compound & system & functional & remark & r$_{max}$(Ti–N), adsorbate-internal bonds [angstrom] & r$_{max}$(C–N), adsorbate-internal bonds [angstrom] & r$_{max}$(Ti–Cl), adsorbate-internal bonds [angstrom] \\
\hline
Ti(N(CH3)2)2Cl2 adsorbed on Si-terminated C54-TiSi2(111) precovered with 8.8 Cl per nm² & 1.36 nm² cell & rev-vdW-DF2 & the surface itself rearranges; the layer rearranges into a lower form than its reference; the search may have missed a lower arrangement of the layer; may include a further rebuilding of the surface & 1.88 & 1.46 & 2.27 \\